- Si(100)-(2×1) passivated with one F per dimer atom (two per dimer), etch step F2(g) → F (on a further Si and a further Si) + F (on a further Si), with the surface's Si-Si parted (the first reaction of F2 near the Ge-Si back bond of (*Si)GeF3; once the site has reacted with 2 F2; Ge in place of the reacting Si atom), lateral cell area of 1.18 nm²: r2SCAN+rVV10 (remark: this method missed its lab check on barriers; another bond may react more easily; the saddle may be that of another motion) E$_a$ from the adsorbed state 0.04 eV, energy of the TS referenced to the separated reactants -0.13 eV, E$_b$,rev 5.60 eV, overall energy barrier (largest energy rise from any state to any later state) 0.04 eV
- gaseous POF3, 10 Pa diluted in 100 Pa N$_2$: unimolecular rate theory on ωB97M-V//PBE0-D3(BJ) (remark: this method missed its lab check on main-group rates; the fastest channel needs a change of spin, so may be far slower) decadic logarithm of the maximum total rate coefficient for single-step unimolecular decomposition in s⁻¹ at 100 °C -57.2, decadic logarithm of the maximum total rate coefficient for single-step unimolecular decomposition in s⁻¹ at 200 °C -41.8, decadic logarithm of the maximum total rate coefficient for single-step unimolecular decomposition in s⁻¹ at 300 °C -31.9, decadic logarithm of the maximum total rate coefficient for single-step unimolecular decomposition in s⁻¹ at 400 °C -25.0
- wurtzite-type AlN(0001) capacitor with Si-terminated CoSi$_2$(001) electrodes at zero bias, film thickness 8 cation planes, fluorite CoSi$_2$ electrodes strained to the film, sharp interfaces, single domain: PBEsol with a finer k-mesh on r2SCAN+rVV10 geometries (remark: the same calculation in r2SCAN+rVV10 missed its lab check; an electrode reconstructed; includes any change in the interface's bonding) n-type SBH difference between polarization states (away from minus toward the electrode) -1.07 eV
- amorphous Si$_3$N$_4$ with 4.3 NH$_2$ and 4.3 NH per 100 Å² of surface, reaction [C2F3O2]* + HfCl4 → Cl* + [C2F3O2]HfCl3 at a full inhibitor layer of CF3COOH (bound by CF3COOH + NH2* → C2O2F3* + NH3; 3.4 per nm²), 1.16 nm² surface unit cell, gas-phase pressure of 10 Pa: transition-state theory on r2SCAN+rVV10 (remark: not checked against measurements; its edge-sharing tetrahedra may be unusually reactive; one patch of a glass that a learned potential made; the slab has a lower form; with estimated vibrations) log10 of the site-normalized net reaction rate in s⁻¹ at 150 °C, with competing channels neglected -13.4, log10 of the site-normalized net reaction rate in s⁻¹ at 250 °C, with competing channels neglected -11.2, log10 of the site-normalized net reaction rate in s⁻¹ at 350 °C, with competing channels neglected -9.7
- reaction Ni(Cp)* → Ni(cyclo[CCHCHCHCH])* + H* on Ni(111): r2SCAN+rVV10//rev-vdW-DF2 (remark: the same calculation in rev-vdW-DF2 missed its lab check; the barrier may be too low, as DFT didn't follow the whole path) E$_a$ from the adsorbed reactant 0.69 eV
- antipolar orthorhombic HfO$_2$ (Pbca) with 3.12 cat.% La, 3.12 cat.% Sc and charge-compensating oxygen vacancies (1.56% of O sites), zero stress, one Hf$_{30}$LaScO$_{63}$ special quasirandom structure (SQS): r2SCAN+rVV10 (remark: not checked against measurements) shortest lattice parameter of the pseudocubic cell 4.998 angstrom, length of the middle pseudocubic axis 5.072 angstrom, maximum pseudocubic lattice parameter 5.231 angstrom
- a single W adatom on Ru(0001), with a quarter layer of O in hcp hollows (2×2), including any reaction with the surface: RPBE (remark: the same calculation in r2SCAN+rVV10 missed its lab check; it reacts with the surface, and a lower structure may well be missing) −E$_{ads}$, relative to the free atom (positive for stable adsorption) 7.59 eV
- gas-phase reaction Si3H8 → Si2H6 + SiH2: CCSD(T)//ωB97M-V (remark: the same calculation in ωB97M-V missed its lab check on main-group barriers; the saddle lies below the separated products) one-step enthalpy of activation, 298 K 176.4 kJ/mol
- gaseous Hf(OH)⁺, singlet, cation of: hydroxohafnium: ωB97X-D3(BJ) Hf Hirshfeld charge 1.03 e, Hirshfeld charge on the OH ligand -0.03 e
- isolated neutral Si–Os atom pair, lowest-energy state found, zero impact parameter, as a function of c.m. collision energy: scalar-relativistic PBE0 (remark: not checked against measurements; lacks spin-orbit coupling, which matters here) closest-approach distance at 1 eV 1.656 angstrom, closest-approach distance at 3 eV 1.601 angstrom, closest-approach distance at 10 eV 1.470 angstrom, closest-approach distance at 30 eV 1.282 angstrom, closest-approach distance at 100 eV 1.030 angstrom
- the gas-phase reaction ScCl2(OH) → ScCl2 + OH: ωB97M-V//PBE0-D3(BJ) (remark: not checked against measurements) reaction enthalpy for bond cleavage at 298 K 527.5 kJ/mol, Gibbs free energy of reaction at 298 K and 1 bar 486 kJ/mol, Gibbs free energy of reaction at 500 K and 1 bar 457 kJ/mol, Gibbs free energy of reaction at 700 K and 1 bar 429 kJ/mol
- a free-standing (0001) film of 7 cation layers cut from α (corundum, R-3c) Al2O3, indexed on a 4.8 × 4.8 × 13.0 Å cell, 2×2 cell, bare: r2SCAN+rVV10 (remark: the same calculation in HSE06 missed its lab check; the k-mesh can miss a band edge) ionization energy from the bulk VBM averaged over both surfaces 6.76 eV
- wurtzite ZnO alloyed with Ca at 25% of the cation sites, (0001) growth plane, +1% biaxial strain, disorder represented by a single quasi-random Zn$_{36}$Ca$_{12}$O$_{48}$ supercell: r2SCAN+rVV10 (remark: not checked against measurements) κ$_⊥$ (static, perpendicular to c, fixed strain) 8.50, static dielectric constant parallel to c at constant strain, ε$_∥$^S 10.77
- Cl substituting for Al at the Σ5 (310)[001] symmetric tilt grain boundary in IrAl with the CsCl structure, one solute per 0.85 nm² of boundary area: r²SCAN (remark: not checked against measurements) change in ideal work of separation per segregant atom, Rice-Wang thermodynamic model, segregant at its most favourable site on either fracture surface (negative if embrittling) -2.94 eV, W$_{sep}$(segregated) − W$_{sep}$(clean), solute at the lowest-energy site on either fracture surface -0.55 J/m^2, fracture-surface segregation energy, lowest over the sites of both surfaces, relative to substitutional solute in bulk IrAl (negative = attractive) -5.76 eV
- O-deficient, Ca-doped monoclinic Hf$_{0.5}$Zr$_{0.5}$O$_2$ (P21/c), 6.25% of cation sites holding Ca and 3.12% of O sites empty for charge neutrality, in-plane cell vectors of the polar phase's (111) plane scaled by +2% biaxial strain, own orientation of lowest energy, one special quasi-random Hf$_{15}$Zr$_{15}$Ca$_2$O$_{62}$ cell: r2SCAN+rVV10 average Bader charge of Ca 1.58 e, average Bader charge of Hf 2.71 e, average Bader charge of Zr 2.67 e, average Bader charge of O -1.35 e
- sodium chloride [Fm$\bar{3}$m, cubic], cleavage along the (110) plane, stepped fracture surface, lateral cell size 5.60 Å by 7.92 Å: r2SCAN+rVV10 on r2SCAN geometries (remark: not checked against measurements) relaxed W$_{sep}$ (two-surface total, lowest-energy r2SCAN geometry found) 0.818 J/m^2